Calculated properties

Crystal	Space group	Functional	Remark	Maximum zone-center phonon frequency (no LO-TO splitting) [cm-1]
Mg$_2$LaHgP$_3$	P6$_3$/mmc	PBEsol	doubtful: the smearing may have much effect on the result; without LO-TO splitting	364
VMn2	I4/mmm	HSE06	without LO-TO splitting	387
TaFeCoSi	F$\bar{4}$3m	PBEsol	without LO-TO splitting	291
ordered Sn$_{0.125}$Si$_{0.875}$	Pmm2	PBEsol	without LO-TO splitting	496